First-principles data

a-Al0.7Zr0.12Ba0.11Si0.07O1.54 | r2SCAN+rVV10 (remark: a learned potential made the glass) | constant-volume specific heat (harmonic approximation, 100 K) 0.210 J/g·K | constant-volume specific heat (harmonic approximation, 150 K) 0.336 J/g·K | constant-volume specific heat (harmonic approximation, 200 K) 0.442 J/g·K | constant-volume specific heat (harmonic approximation, 250 K) 0.529 J/g·K | constant-volume specific heat (harmonic approximation, 300 K) 0.597 J/g·K | constant-volume specific heat (harmonic approximation, 400 K) 0.692 J/g·K
a-InSnOx (In:Sn = 55:45) | r2SCAN+rVV10 (remark: a learned potential made the glass; this method failed its lab check; its conductivities tend to be low) | kAF (T = 300 K) 0.791 W m-1 K-1 | thermal diffusivity at 300 K 0.323 mm²/s
a-Ti0.69Bi0.31O1.84 | r2SCAN+rVV10 (remark: a learned potential made the glass; this method failed its lab check; its conductivities tend to be low) | Allen-Feldman thermal conductivity at 100 K 0.399 W m-1 K-1 | Allen-Feldman thermal conductivity at 150 K 0.584 W m-1 K-1 | Allen-Feldman thermal conductivity at 200 K 0.721 W m-1 K-1 | Allen-Feldman thermal conductivity at 250 K 0.818 W m-1 K-1 | Allen-Feldman thermal conductivity at 400 K 0.975 W m-1 K-1 | Allen-Feldman thermal conductivity at 500 K 1.02 W m-1 K-1
a-Ta0.52Ti0.21Ge0.2Nb0.07O2.29 | r2SCAN+rVV10 (remark: a learned potential made the glass; this method failed its lab check; its conductivities tend to be low) | kAF (T = 300 K) 0.673 W m-1 K-1 | thermal diffusivity at 300 K 0.310 mm²/s
Co-B-Si amorphous alloy (10 at.% B and 10 at.% Si, balance Co) | r2SCAN (remark: a learned potential made the glass; some cells are partly ordered; this method failed its lab check) | lattice component of the thermal conductivity at 300 K 0.94 W m-1 K-1
amorphous Al50Hf50 oxynitride with 50% N | r2SCAN+rVV10 (remark: a learned potential made the glass) | constant-volume specific heat (harmonic approximation, 100 K) 0.126 J/g·K | constant-volume specific heat (harmonic approximation, 150 K) 0.194 J/g·K | constant-volume specific heat (harmonic approximation, 200 K) 0.253 J/g·K | constant-volume specific heat (harmonic approximation, 250 K) 0.301 J/g·K | constant-volume specific heat (harmonic approximation, 300 K) 0.338 J/g·K | constant-volume specific heat (harmonic approximation, 400 K) 0.387 J/g·K
amorphous aluminum yttrium hafnium oxynitride (Al0.42Y0.32Hf0.26O0.902N0.486) | r2SCAN+rVV10 (remark: a learned potential made the glass; this method failed its lab check; its conductivities tend to be low) | Allen-Feldman thermal conductivity at 600 K 0.934 W m-1 K-1
a-Hf0.51Ta0.26Al0.15Zr0.08O2.06 | r2SCAN (remark: a learned potential made the glass) | low-frequency dielectric constant 17.349
a-Ti0.38Zr0.33Nb0.29O2.15 | r2SCAN+rVV10 (remark: a learned potential made the glass) | high-frequency dielectric constant 4.94 | εs 27.2
amorphous Ga39Sn34Zn27 oxide | r2SCAN with HSE06's shift (remark: a learned potential made the glass) | real part of the refractive index at 633 nm 2.005
a-Se0.41S0.31Te0.15As0.13 | r2SCAN+rVV10 (remark: a learned potential made the glass) | mass per unit volume 3.99 g/cm3
amorphous Ni61Ta29Si10 | r2SCAN (remark: a learned potential made the glass; this method failed its lab check) | total thermal conductivity at 100 K 1.80 W m-1 K-1 | total thermal conductivity at 150 K 2.56 W m-1 K-1 | total thermal conductivity at 200 K 3.27 W m-1 K-1 | total thermal conductivity at 250 K 3.98 W m-1 K-1 | total thermal conductivity at 400 K 6.08 W m-1 K-1 | total thermal conductivity at 500 K 7.49 W m-1 K-1